Calculated properties

monoclinic Cl4 Nb1 in C2/m was studied in r2SCAN+rVV10, where its Debye mean of the sound speeds equals 1.90 km/s, its highest sound speed in any direction equals 5.46 km/s, its lowest sound speed in any direction equals 1.22 km/s, its acoustic impedance of a polycrystal equals 10.5 MRayl and its least lattice thermal conductivity at 300 K by Cahill's model equals 0.45 W/(m K).